1. C$_{49}$-TiSi$_2$/CdS(000-1): DFT-r2SCAN specific interfacial energy -0.365 J/m2